Simulation summary

Within RPA@r2SCAN, CdCu in P-6m2 is found to have an energy of formation of 0.07 eV/atom.